Compound & System & Method & Remark & Intrinsic E$_{c}$ from the steepest slope of the path (forward) [MV/cm] & Intrinsic E$_{c}$ from the steepest slope of the path (backward) [MV/cm] \\
\hline
Sr,Nb-codoped polar orthorhombic ZrO$_{2}$ (Pca2₁) with 6.25% Sr and 12.5% Nb on the cation sites & stress-free, one quasi-random Zr26Nb4Sr2O64 cell, uniform polarization reversal with oxygen crossing the cation planes, through Pbcm & LDA & the same calculation in r2SCAN+rVV10 missed its lab check; real films switch at far lower fields & 13.3 & 15.9 \\
strontium-doped HfO$_{2}$ in the polar Pca2_1 phase, Sr on 6.25% of cation sites with compensating V_O on 3.12% of O sites & (111) film at 0% biaxial strain, one quasi-random Hf30Sr2O62 cell, uniform polarization reversal through the tetragonal structure & LDA & the same calculation in r2SCAN+rVV10 missed its lab check; the tetragonal structure is distorted; real films switch at far lower fields & 16.8 & 8.8 \\
zinc-doped Hf$_{0.5}$Zr$_{0.5}$O$_{2}$ in the polar Pca2_1 phase, Zn on 3.12% of cation sites with compensating V_O on 1.56% of O sites & (111) film at 0% biaxial strain, one quasi-random Zr16Hf15ZnO63 cell, uniform polarization reversal through the tetragonal structure & LDA & the same calculation in r2SCAN+rVV10 missed its lab check; real films switch at far lower fields & 10.7 & 9.7 \\
Al,W-codoped polar orthorhombic HfO$_{2}$ (Pca2₁) with 12.5% Al and 6.25% W on the cation sites & stress-free, one quasi-random Hf26Al4W2O64 cell, uniform polarization reversal with oxygen crossing the cation planes, through Pbcm & LDA & the same calculation in r2SCAN+rVV10 missed its lab check; real films switch at far lower fields & 17.1 & 15.6 \\